DFT results

Q: What does PET-MAD-S 1.6 (machine-learned potential) give for InPbSb (Cm)?
A: The volume is 29.9 Å³ per atom.